DFT results

the reaction Co(Me-amd)2* → Co(Me-amd)* + Me-amd* on Si-terminated CoSi2(111) precovered with 5.4 CH3 per nm² (1.49 nm² cell, Me-amd: N,N'-dimethylacetamidinate) was studied in optB88-vdW//rev-vdW-DF2 (remark: the same calculation in rev-vdW-DF2 missed its lab check on clean surfaces' barriers; the surface itself rearranges; an adsorbed state may be short-lived; the barrier may be far too high, as the path may not begin at the reactant's lowest pose; the barrier may be far too high, as the top wasn't joined to the reactant; no saddle, as the path falls straight to the products), where its barrier along the proposed path, relative to the adsorbed reactant equals 0.26 eV. the dissociation of adsorbed Si3H8 into adsorbed SiH3SiHSiH3 and H on Ni/Si-terminated NiSi(111) with 6.9 preadsorbed Cl atoms per nm² (lateral cell area: 1.16 nm²) was studied in RPBE//rev-vdW-DF2 (remark: an adsorbed state may be short-lived; no saddle was found on the path; the reactant is unbound in this method, so this means little), where its barrier along the proposed path, relative to the adsorbed reactant equals 1.30 eV. Within r²SCAN+rVV10//rev-vdW-DF2, the reaction Al(CH3)3* → Al(CH3)2* + CH3* on Mo(110) precovered with 4.5 N(CH3)2 per nm² (1.12 nm² cell) (remark: the same calculation in rev-vdW-DF2 missed its lab check on clean surfaces' barriers; the layer rearranges into a higher form than its reference, and a lower one may exist; the barrier may be far too high, as the top wasn't joined to the reactant; no saddle, as the path falls straight to the products) is found to have a barrier along the proposed path, relative to the adsorbed reactant of 0.97 eV and a highest energy on the proposed pathway, relative to the vapour-phase reactant of 0.46 eV. the Ru(dmbd)(CO)3* → Ru(CO)3* + dmbd* step on a ruthenium(0001) surface precovered with 3.8 CO per nm² (1.59 nm² cell, dmbd: 2,3-dimethylbutadiene) was studied in r²SCAN+rVV10//rev-vdW-DF2 (remark: the same calculation in rev-vdW-DF2 missed its lab check on clean surfaces' barriers; a ligand is bound by another atom than usual; an adsorbed state may be short-lived; the barrier may be far too high, as the top wasn't joined to the reactant; no saddle, as the path falls straight to the products), where its barrier along the proposed path, relative to the adsorbed reactant equals 0.78 eV. the reaction Rh(CH2CHCHCH2)(Cp)* → Rh(CH2CHCHCH2)* + (Cp)* on Rh(111) precovered with 1.9 (Cp) per nm² (lateral cell area: 1.57 nm²) was studied in r²SCAN+rVV10//rev-vdW-DF2 (remark: the same calculation in rev-vdW-DF2 missed its lab check on clean surfaces' barriers; an adsorbate's ring lies on the surface, and has nearly left its metal; an adsorbed state may be short-lived; no saddle, as the path falls straight to the products; the slab's lower magnetic state isn't used; the top lies below the separated reactants or products), where its barrier along the proposed path, relative to the adsorbed reactant equals -0.10 eV. the reaction SiH3CH3* → SiH2CH3* + H* on Si-terminated PtSi(011) (axes b < a < c) precovered with 17.7 Pt per nm² (1.58 nm² cell) was studied in rev-vdW-DF2 (remark: this method missed its lab check on clean surfaces' barriers; an adsorbed state may be short-lived; it may split as it lands; no saddle was found on the path), where its barrier along the proposed path, relative to the adsorbed reactant equals 0.00 eV. Within rev-vdW-DF2, the reaction Al(C2H5)(Cp)* → Al(C2H5)* + (Cp)* on Al-terminated D023-ZrAl3(110) (remark: this method missed its lab check; no saddle, as the path falls straight to the products; the top lies below the separated reactants or products) is found to have a barrier along the proposed path, relative to the adsorbed reactant of -0.09 eV. Within optB88-vdW//rev-vdW-DF2, the reaction SiF2CH3* → SiFCH3* + F* on Si-terminated tetragonal WSi2(112) (remark: the same calculation in rev-vdW-DF2 missed its lab check; the surface itself rearranges; the barrier may be far too high, as the top wasn't joined to the reactant; no saddle, as the path falls straight to the products) is found to have a barrier along the proposed path, relative to the adsorbed reactant of 0.45 eV. Within r²SCAN+rVV10//rev-vdW-DF2, the reaction Cu(P(CH3)3)(acac)* → Cu(P(CH3)3)* + acac* on Al-terminated θ-CuAl2(001) precovered with 2.7 CH3CH(CH2)CH3 per nm² (1.83 nm² cell, acac: acetylacetonate) (remark: the same calculation in rev-vdW-DF2 missed its lab check on clean surfaces' barriers; the surface itself rearranges; a bond is so stretched that an adsorbate may be little more than its pieces; the layer rearranges into a higher form than its reference, and a lower one may exist; an adsorbed state may be short-lived; it may split as it lands; the search may have missed a lower arrangement of the layer; no saddle, as the path falls straight to the products) is found to have a barrier along the proposed path, relative to the adsorbed reactant of 0.17 eV. Within RPBE//rev-vdW-DF2, the reaction IrCl3* → IrCl2* + Cl* on Si-terminated IrSi(011) (axes b < a < c) precovered with 7.6 Si per nm² (1.57 nm² cell) (remark: an adsorbed state may be short-lived; it may split as it lands; no saddle, as the path falls straight to the products; the top lies below the separated reactants or products) is found to have a barrier along the proposed path, relative to the adsorbed reactant of -0.15 eV. the reaction SiH2I2* → SiH2I* + I* on Si-terminated C54-TiSi2(111) precovered with 3.9 (Cp) per nm² (1.82 nm² cell) was studied in optB88-vdW//rev-vdW-DF2 (remark: the same calculation in rev-vdW-DF2 missed its lab check on clean surfaces' barriers; an adsorbed state may be short-lived; it may split as it lands; the layer has a lower arrangement that the search missed; the barrier may be far too high, as the top wasn't joined to the reactant; no saddle, as the path falls straight to the products), where its barrier along the proposed path, relative to the adsorbed reactant equals 1.13 eV. the fragmentation of adsorbed MoF5 into adsorbed MoF4 and one fluorine adatom on the Si-terminated (112) face of tetragonal MoSi2 with silicon predeposited at an areal density of 16.9 atoms/nm² (lateral cell area: 1.24 nm²) was studied in RPBE//rev-vdW-DF2 (remark: the surface itself rearranges; the layer rearranges into a lower form than its reference; an adsorbed state may be short-lived; a ligand has nearly left the adsorbed molecule; the layer has a lower arrangement that the search missed; counts from the reactant's rearranged layer; no saddle, as the path falls straight to the products; the top lies below the separated reactants or products), where its barrier along the proposed path, relative to the adsorbed reactant equals -0.02 eV. dissociation of adsorbed Si2H6 into 2 adsorbed SiH3 on the Si/Ti-terminated Ti5Si3(0001) surface was studied in r²SCAN+rVV10//rev-vdW-DF2 (remark: the same calculation in rev-vdW-DF2 missed its lab check; run without spin, with rev-vdW-DF2's change with spin added; the program warned about an electronic state; it probably has a faster way to split; no saddle, as the path falls straight to the products; the top lies below the separated reactants or products), where its barrier along the proposed path, relative to the adsorbed reactant equals -0.06 eV and its highest energy on the proposed pathway, relative to the vapour-phase reactant equals -2.72 eV. Within RPBE//rev-vdW-DF2, the reaction Al(N(CH3)2)(EtCp)* → Al(N(CH3)2)* + (EtCp)* on Al/Ru-terminated RuAl(110) (remark: an adsorbate's ring lies on the surface, and has nearly left its metal; the barrier may be far too high, as the top wasn't joined to the reactant; no saddle, as the path falls straight to the products; the top lies below the separated reactants or products) is found to have a barrier along the proposed path, relative to the adsorbed reactant of -0.14 eV. Within rev-vdW-DF2, the reaction MoO(HCl)(NH)* → MoO(NH)* + HCl* on Mo/N-terminated β-Mo2N(001) (remark: this method missed its lab check; the program warned about an electronic state; no saddle was found on the path) is found to have a barrier along the proposed path, relative to the adsorbed reactant of 0.32 eV. Within rev-vdW-DF2, cod release from surface-bound Pt(CH3)2(cod) on Pt(111), with both fragments remaining adsorbed (cod: 1,5-cyclooctadiene) (remark: this method missed its lab check; it probably has a faster way to split; no saddle, and the path may rise further) is found to have a barrier along the proposed path, relative to the adsorbed reactant of 0.33 eV and a highest energy on the proposed pathway, relative to the vapour-phase reactant of -1.78 eV.